When a neutral C interstitial in Al (Fm-3m) (27-atom cell, from the pure elements) is calculated with DFT (r2SCAN) (remark: doubtful), the defect formation energy is 1.3 eV.
We ran MACE-MPA-0 (machine-learned potential) on a neutral vacancy on the N sublattice in rhombohedral CdKN3O6 (R3, No. 146) (relative to the pure elements, supercell of 33 atoms) and found that its defect formation energy is 1.3 eV.
When a neutral vacancy on the Zr sublattice (site 2 of 2) in triclinic Zr3Hf2YN6 (P-1, No. 2) (relative to the pure elements, supercell of 36 atoms) is calculated with DFT (r2SCAN), the defect formation energy is 2.3 eV.
We ran DFT (PBEsol) on a neutral vacancy on the Au sublattice in cubic AuNiNb6 (Pm-3, No. 200) (relative to the pure elements, supercell of 32 atoms) and found that its defect formation energy is 3.6 eV.
When a neutral vacancy on the Sb sublattice (site 3 of 6) in monoclinic Ga6InAsSb6 (Cm, No. 8) (relative to the pure elements, supercell of 42 atoms) is calculated with SCAN+rVV10 (remark: doubtful: it includes the strain energy of another functional's geometry), the defect formation energy is 1.5 eV.
When a neutral Ag vacancy (next to 6 Ca and 3 Sr) in SrCa4Ag2 (P21/m) (28-atom cell, from the pure elements) is calculated with hybrid DFT (HSE06) (remark: doubtful: it includes the strain energy of another functional's geometry), the defect formation energy is 1.0 eV.
We ran vdW-DF-cx on neutral Ge on the Cu site in tetragonal CuCoCaGe2 (I-4m2, No. 119) (relative to the pure elements, supercell of 25 atoms) (remark: doubtful: it includes the strain energy of another functional's geometry) and found that its defect formation energy is 0.8 eV.
When a neutral vacancy on the Ir sublattice (11-fold site) in rhombohedral In2Ir3Zr2 (R-3m, No. 166) (relative to the pure elements, supercell of 28 atoms) is calculated with DFT (r2SCAN), the defect formation energy is 2.1 eV.
When the neutral Sb self-interstitial in triclinic HSbS2 (P-1, No. 2) (relative to the pure elements, supercell of 32 atoms) is calculated with HSE06+D3(BJ) (remark: doubtful: it includes the strain energy of another functional's geometry), the defect formation energy is 1.7 eV.
We ran r2SCAN-L on a neutral vacancy on the Cu sublattice in cubic ZnCu4Zr (F-43m, No. 216) (relative to the pure elements, supercell of 24 atoms) (remark: doubtful: it includes the strain energy of another functional's geometry) and found that its defect formation energy is 1.0 eV.
When a neutral interstitial F atom in triclinic ordered Sn0.4375Si0.0625Ge0.5 (P1, No. 1) (relative to the pure elements, supercell of 32 atoms) is calculated with SevenNet-l3i5 (machine-learned potential), the defect formation energy is -2.6 eV.
We ran hybrid DFT (HSE06) on a neutral interstitial C atom in monoclinic Tc2P3 (C2/m, No. 12) (supercell of 30 atoms, under phosphorus-rich conditions) (remark: doubtful: it includes the strain energy of another functional's geometry) and found that its defect formation energy is 3.2 eV.
When the neutral Te self-interstitial in trigonal ordered Hf0.25Zr0.75Se1.5Te0.5 (P3m1, No. 156) (relative to the pure elements, supercell of 36 atoms) is calculated with DFT (r2SCAN) (remark: doubtful: it includes the strain energy of another functional's geometry), the defect formation energy is 2.7 eV.
When a neutral Al interstitial in Al2Se3 (P3m1) (45-atom cell, Se-rich) is calculated with PBEsol+D3 (remark: doubtful: it includes the strain energy of another functional's geometry), the defect formation energy is 3.9 eV.
We ran PET-OMat-S (machine-learned potential) on the neutral Sc self-interstitial in triclinic Cu2RuSc8 (P-1, No. 2) (relative to the pure elements, supercell of 33 atoms) and found that its defect formation energy is 2.6 eV.
When a neutral Zr vacancy (next to 1 C and 5 N) in Zr5NbCN5 (P4/mmm) (48-atom cell, from the pure elements) is calculated with SevenNet-0 (machine-learned potential), the defect formation energy is 3.8 eV.